{"compound": "half-Heusler TiPtGe", "space_group": "F-43m", "system": "neutral Ge-on-Pt antisite, 24-atom cell, from the pure elements", "method": "rVV10", "E_f [eV]": 4.70}
{"compound": "tetragonal scheelite bismuth vanadate", "system": "Bi_V[0] defect, 24-atom cell, from the pure elements", "method": "MS2", "remark": "doubtful: it includes the strain energy of another functional's geometry", "E_f [eV]": 6.58}
{"compound": "Ag2CuAl9", "space_group": "P4/mmm", "system": "neutral Al vacancy (site 3 of 4), 24-atom cell, from the pure elements", "method": "PET-OMAD-S (machine-learned potential)", "E_f [eV]": 0.34}
{"compound": "Fe3CoNi8", "space_group": "Cmmm", "system": "Co_Fe[0] defect (next to 2 Co and 10 Ni), 24-atom cell, from the pure elements", "method": "r2SCAN", "remark": "doubtful: it includes the strain energy of another functional's geometry", "E_f [eV]": 0.56}